Computed values

* cubic BN (F-43m) doped with Si on 3.12% of the N sites (2.7×10²¹ cm⁻³), periodic doping, neutral charge state, lattice vectors held at pristine r2SCAN values, 3m symmetry at the dopant, SOC off: TASK on r2SCAN geometries (remark: not checked against measurements; another form is close in energy, and other methods may prefer it) ΔE on doping, lowest split VBM level (majority spin) -0.490 eV, majority-spin spectral weight of the lowest VBM sublevel 21 %, ΔE on doping, 2nd-lowest split VBM level (majority spin) -0.441 eV, spectral weight of the 2nd-lowest sublevel of the split VB edge for majority spin 48 %, doping-induced shift of the third-lowest split valence-band-edge level (majority spin) 1.552 eV, spectral weight of the third-lowest component of the split valence band edge, spin majority 11 %
* Si-doped anatase TiO2 (I41/amd) with 3.12% of the Ti sites substituted (9.1×10²⁰ cm⁻³), neutral dopants arranged periodically, fixed undoped r2SCAN cell, without spin-orbit interaction: TASK on r2SCAN geometries (remark: not checked against measurements) doping shift ΔE_v of the lowest-energy component of the split VB edge -0.049 eV, spectral weight carried by the lowest component of the split valence band maximum 49 %, doping-induced shift of the second-lowest VBM-derived level 0.121 eV, spectral weight w of the second-lowest-lying state split from the VB edge 45 %
* Zn2SnO4 (P4122) with 25% of the Sn sites occupied by Ce (3.1×10²¹ cm⁻³), neutral dopants arranged periodically, fixed undoped r2SCAN cell, without spin-orbit interaction: r2SCAN (remark: not checked against measurements) doping shift ΔE_v of the lowest-energy component of the split VB edge -0.059 eV, spectral weight carried by the lowest component of the split valence band maximum 42 %, doping-induced shift of the second-lowest VBM-derived level -0.001 eV, spectral weight w of the second-lowest-lying state split from the VB edge 16 %, third-lowest valence band edge sublevel shift on doping 0.077 eV, share of spectral weight in the third-lowest sublevel of the split VBM 35 %
* 2H polytype of MoTe2 (P63/mmc) with vanadium replacing 12.5% of the molybdenum (1.6×10²¹ dopant atoms per cm³), bulk layered structure, periodically repeated neutral impurities, r2SCAN+rVV10 lattice of the pure host, spin-orbit coupling not included: HSE06 on r2SCAN+rVV10 geometries (remark: not checked against measurements; the valence band edge is ill-defined) ΔE on doping, lowest split VBM level (minority spin) -0.405 eV, lowest E_v sublevel spectral weight (minority spin) 33 %, minority-spin VB edge shift (doped − undoped), second-lowest split level 0.316 eV, spectral weight of the 2nd-lowest sublevel of the split VB edge for minority spin 61 %
* MgZnO2 (Pmc21) with Hf on 12.5% of the Zn sites (2.6×10²¹ cm⁻³), ordered alloy, periodic array of neutral dopants, at the undoped r2SCAN lattice, no spin-orbit coupling: HSE06 on r2SCAN geometries (remark: not checked against measurements; the host is distorted throughout the cell) doping shift ΔE_v of the lowest-energy component of the split VB edge -0.486 eV, spectral weight carried by the lowest component of the split valence band maximum 16 %, doping-induced shift of the second-lowest VBM-derived level -0.112 eV, spectral weight w of the second-lowest-lying state split from the VB edge 48 %
* P63mc AlN containing 3.0×10²¹ cm⁻³ of C_Al substitutional defects (6.25% of Al sites), periodic array of neutral dopants, undoped r2SCAN lattice, site symmetry m, no SOC: LAK on r2SCAN geometries (remark: not checked against measurements) ΔE on doping, lowest split VBM level (majority spin) -0.048 eV, majority-spin spectral weight of the lowest VBM sublevel 70 %, ΔE on doping, 2nd-lowest split VBM level (majority spin) 0.637 eV, spectral weight of the 2nd-lowest sublevel of the split VB edge for majority spin 12 %
* MgZnO2:Si (Pmc2₁, No. 26) with Si substituting for 3.12% of the Mg (6.6×10²⁰ cm⁻³), neutral dopants arranged periodically in an ordered alloy, fixed undoped r2SCAN cell, without spin-orbit interaction: LAK on r2SCAN geometries (remark: not checked against measurements) doping shift ΔE_v of the lowest-energy component of the split VB edge -0.045 eV, spectral weight carried by the lowest component of the split valence band maximum 27 %, doping-induced shift of the second-lowest VBM-derived level 0.042 eV, spectral weight w of the second-lowest-lying state split from the VB edge 56 %
* ZnTe (F-43m) with 6.25% of the Zn atoms replaced by Cu (1.1×10²¹ cm⁻³), regular array of uncharged dopant atoms, r2SCAN+rVV10-optimized cell of the undoped host, spin-orbit effects omitted: r2SCAN (remark: not checked against measurements) doping shift ΔE_v of the lowest-energy component of the split VB edge -0.612 eV, spectral weight carried by the lowest component of the split valence band maximum 10 %, doping-induced shift of the second-lowest VBM-derived level 0.212 eV, spectral weight w of the second-lowest-lying state split from the VB edge 88 %